Computed values

crystal	case	theory	remark	result
amorphous GeSe	reaction Ge-Ge + H2 → Ge-H + H-Ge of one molecule with one Ge-Ge bond, lowest found in a search over such bonds	PBE0-D3(BJ) on r2SCAN+rVV10 geometries	the same calculation in r2SCAN+rVV10 missed its lab check on reaction energies; a learned potential made the glass	reaction energy relative to the gas-phase molecule and the pristine glass (negative = exothermic) 0.09 eV
the reaction RhCp(CO)2* + O* → Rh(CO)2* + cyclo[CH(O)CHCHCHCH]* on Rh(211)	-	rev-vdW-DF2	this method puts whole depositions too far uphill; a bond is so stretched that an adsorbate may be little more than its pieces	reaction energy relative to isolated adsorbed species, without coadsorbate interactions 0.75 eV
dissociation of adsorbed CH₃NHC into adsorbed CH₂NHC and H on the Co/Si-terminated CoSi₂(110) surface	-	rev-vdW-DF2	not checked against measurements	reaction energy relative to isolated adsorbed species, without coadsorbate interactions 0.26 eV
the reaction CH2CN* → CHCN* + H* on Ni/Si-terminated NiSi(010) (axes b < a < c)	-	optB88-vdW//rev-vdW-DF2	not checked against measurements	reaction energy relative to isolated adsorbed species, without coadsorbate interactions 0.38 eV
CH₃CH₂I(a) → CH₂CH₂I(a) + H(a) on Ru(0001) precovered with 2.9 trimethylenemethane/nm²	1.02 nm² cell, tmm: trimethylenemethane	RPBE//rev-vdW-DF2	not checked against measurements; an adsorbed state may be short-lived	reaction energy relative to isolated adsorbed species, without coadsorbate interactions 1.83 eV
reaction Al(Me-amd)(CH3)2* → Al(Me-amd)(CH3)* + CH3* on Al-terminated NiAl(100)	Me-amd: N,N'-dimethylacetamidinate	optB88-vdW//rev-vdW-DF2	this method puts whole depositions too far uphill	reaction energy relative to isolated adsorbed species, without coadsorbate interactions -0.59 eV
reaction AlH(acac)* → Al(acac)* + H* on Al/Ru-terminated RuAl(110)	acac: acetylacetonate	optB88-vdW//rev-vdW-DF2	this method puts whole depositions too far uphill	reaction energy relative to isolated adsorbed species, without coadsorbate interactions 0.22 eV
adsorbed NH₃ + adsorbed F → adsorbed NH₂ + adsorbed HF on Si-terminated Mo₅Si₃(110)	-	optB88-vdW//rev-vdW-DF2	not checked against measurements	reaction energy relative to isolated adsorbed species, without coadsorbate interactions 0.65 eV
the reaction IrF5* → IrF4* + F* on Ir(100)	-	optB88-vdW//rev-vdW-DF2	this method puts whole depositions too far uphill	reaction energy relative to isolated adsorbed species, without coadsorbate interactions -0.51 eV
reaction SiH₂Cl₂* → SiHCl₂* + H* on Si-terminated PtSi(011) (axes b < a < c) precovered with 6.3 Cl per nm²	simulation cell of 1.58 nm² in the surface plane	RPBE//rev-vdW-DF2	not checked against measurements; the surface itself rearranges	reaction energy relative to isolated adsorbed species, without coadsorbate interactions 1.16 eV
β-Si₃N₄(0001) surface with 6.0 NH₂/nm² and 6.0 NH/nm²	reaction N-H* + N-B(NH2)2* → (N)2B(NH2)* + NH3 (condensation; following N-H* + BCl3 → N-BCl2* + HCl and then N-BCl2* + NH3 → N-BCl(NH2)* + HCl and then N-BCl(NH2)* + NH3 → N-B(NH2)2* + HCl; the grafted B is bonded to one NH of the surface), periodic cell with a 1.50 nm² cross section	rev-vdW-DF2//r2SCAN+rVV10	not checked against measurements	ΔE_rxn (to separated products) 1.01 eV; reaction energy to the bound products, pre-desorption 1.14 eV
Mo(HBr)NBr₃* dissociation to MoNBr₃* + HBr* on β-Mo₂N(001) (Mo/N termination)	-	r2SCAN+rVV10//rev-vdW-DF2	this method puts whole depositions too far uphill	reaction energy relative to isolated adsorbed species, without coadsorbate interactions -0.16 eV